Simulation summary

formula & symmetry & functional & result \\
\hline
ordered Mg$_{0.8}$Zn$_{0.2}$O & C2/m, #12 & HSE06, without spin-orbit coupling & calculated energy gap of the photodiode's absorbing layer 5.40 eV \\
NiV$_{2}$Ti$_{2}$ & I4/mmm, #139 & r2SCAN & electrical resistivity of a square nanowire 8 nm wide at 300 K (r2SCAN, with any SOC correction) 39.8 μΩ·cm; electron Drude lifetime τ$_{D}$ at T = 300 K from r2SCAN, with spin–orbit correction if any 6.4 fs; electrical resistivity due to phonon scattering at 77 K in the Ziman approximation, using r2SCAN with any correction for spin-orbit interaction 4.52 μΩ·cm; plasma energy ħω_p calculated with r2SCAN, including any SOC shift 4.48 eV; phonon-limited TCR at 300 K (r2SCAN, including any SOC correction) 0.378 % per K; electrical resistivity anisotropy ratio (max/min) 1.62 \\